Calculated properties

Q: What does hybrid DFT (HSE06) give for B19 TiPd (Pmma)?
A: The Ti spin moment is 0.95 μ_B.